[rev-vdW-DF2 on r²SCAN+rVV10 geometries] H-free amorphous silicon oxycarbide with 9 at.% C (Si42C10O64 model), reaction Si-O + HBr → Si-Br + H-O of one molecule with one Si-O bond, one bond chosen for a low TS, 1.68 Å long, coordination 3 O + 1 C at the attacked Si and 2 Si at the leaving O, angle at that O 125° (remark: barely checked against measurements; the glass is a bond-switching model; probably about 0.2 eV too low, to judge by coupled cluster on molecules): transition-state energy (relative to the free gas and the empty glass) = 0.18 eV, activation barrier (from the molecule's lowest state beside the bond) = 0.68 eV
[r²SCAN on r²SCAN+rVV10 geometries] amorphous Hf2Si2O5N2, reaction Si-O + NH3 → Si-NH2 + H-O of one molecule with one Si-O bond, mean over 3 typical bonds (remark: barely checked against measurements; a learned potential made the glass; probably about 0.2 eV too low, to judge by coupled cluster on molecules; the search is unsure in glasses with a metal; a higher saddle may lie on the way; at some sites a higher saddle may lie on the way; at some sites it includes a lasting rearrangement of the glass): transition-state energy (relative to the free gas and the empty glass) = 3.13 eV